Calculated properties

| compound | symmetry | case | functional | formation energy [eV] |
|---|---|---|---|---|
| tetragonal Y2O2Te | I4/mmm, No. 139 | V_O^{×} defect, O-rich | DFT-r2SCAN | 6.78 |
| orthorhombic NiLi2SiO4 | Pmn21, No. 31 | V_O^{×} defect, O-rich | r2SCAN+U | 5.76 |
| Cu2CdGeTe3S | Cm | neutral Cu vacancy, Cu-rich | r2SCAN+rVV10 | 0.13 |
| monoclinic Zn2Cd2TeSe3 | C2, No. 5 | V_Zn^{×} defect, Zn-rich | r2SCAN+rVV10 | 3.27 |
| SrCaHf7O16 | R3 | neutral O vacancy, O-rich | DFT-r2SCAN | 6.22 |
| PrNb2Ir2 | I4/mmm | neutral Nb vacancy, Nb-rich | DFT-r2SCAN | 1.96 |
| orthorhombic ordered HoGe0.5Si0.5 | Amm2, No. 38 | V_Si^{×} defect, Si-rich | DFT-r2SCAN | 2.41 |
| pyrite-type MgTe2 | Pa-3 | neutral Mg vacancy, Mg-rich | r2SCAN+rVV10 | 3.66 |
| hexagonal GaTi4N2 | P63/mmc, No. 194 | V_N^{×} defect, N-rich | DFT-r2SCAN | 4.72 |
| orthorhombic ScLaO3 | Pnma, No. 62 | V_Sc^{×} defect, Sc-rich | DFT-r2SCAN | 13.93 |
| orthorhombic HfRb2Se3 | Cmcm, No. 63 | V_Se^{×} defect, Se-rich | r2SCAN+rVV10 | 4.07 |
| ZnAlSbTe | R3m | neutral Te vacancy, Te-rich | r2SCANh | 3.68 |
| Ba2Zr6BCl17 | I4/m | neutral Cl vacancy, Cl-rich | r2SCAN+rVV10 | 4.23 |
| orthorhombic IrNiCa | Imma, No. 74 | V_Ca^{×} defect, Ca-rich | DFT-r2SCAN | 2.62 |
| monoclinic SnHgS3 | P21/m, No. 11 | V_S^{×} defect, S-rich | HSE06+D3 | 1.19 |
| orthorhombic VAl2O5 | Cmcm, No. 63 | Vac_Al^{×} defect, Al-rich | DFT-r2SCAN | 7.12 |
| tetragonal ReAgO4 | I41/a, No. 88 | V_O^{×} defect, O-rich | DFT-HSE06 | 3.47 |
| cubic Ru4Cu3O12 | Im-3, No. 204 | V_O^{×} defect, O-rich | DFT-r2SCAN | 3.44 |
| PdZn3 | I4/mmm | neutral Zn vacancy, Zn-rich | DFT-r2SCAN | 0.95 |
| trigonal NbTi2O6 | P-31m, No. 162 | V_O^{×} defect, O-rich | DFT-r2SCAN | 5.57 |
| orthorhombic MoTaO4 | Cmmm, No. 65 | V_Mo^{×} defect, Mo-rich | r2SCAN+U | 3.56 |
| monoclinic GaInCu2Te2Se2 | C2, No. 5 | V_Se^{×} defect, Se-rich | r2SCAN+rVV10 | 2.56 |
| rhombohedral ordered CdTe0.8S0.2 | R3m, No. 160 | V_Cd^{×} defect, Cd-rich | r2SCAN+rVV10 | 2.42 |
| NaCaPt2Ge | Cc | neutral Ca vacancy, Ca-rich | DFT-r2SCAN | 3.41 |